First-principles data

Task: estimate the DFT (r2SCAN) result for the (010) surface of Ba2SnF8 in C2/m (ending in 2 F over Ba2SnF4, from the bulk band edges).
Answer: ionisation energy 8.03 eV

Task: estimate the hybrid DFT (HSE06) result for the (0 0 1) face of Cs2RbCo(CN)6 in P21/c, no. 14 (top layer half a plane of Cs2N2, then C, from the bulk band edges).
Answer: ionisation energy 7.66 eV

Q: What does r2SCAN+rVV10 give for the (0 1 0) face of glycine silver nitrate in P21/c, no. 14 (top layer 2 O, then H, from the bulk band edges)?
A: The ionisation energy is 6.10 eV.

Task: estimate the r2SCAN+rVV10 result for the (1 1 0) face of AgZn2AlTe4 in I-42m, no. 121 (top layer AgAlTe2, then Te, from the bulk band edges).
Answer: ionisation energy 5.32 eV

Q: What does hybrid DFT (HSE06) give for the (0 1 1) face of lithium yttrium double tungstate in P2/c, no. 13 (top layer half a plane of Li2O2, then O, from the bulk band edges)?
A: The ionisation energy is 8.77 eV.

Q: What does hybrid DFT (HSE06) give for the (01-12) face of Mg2CoCr3S8 in R-3m, no. 166 (top layer half a plane of Cr, then 2 S, from the bulk band edges)?
A: The ionisation energy is 6.76 eV.

Q: What does DFT (r2SCAN) give for the (1 1 1) face of gadolinium copper oxide in Cmce, no. 64 (top layer half a plane of O, then 2 Gd, from the bulk band edges)?
A: The ionisation energy is 4.76 eV.

Q: What does r2SCAN+rVV10 give for the (1 1 -1) face of Cd2Zn2Te3Se in C2, no. 5 (top layer Te, then CdZn, from the bulk band edges)?
A: The ionisation energy is 5.48 eV.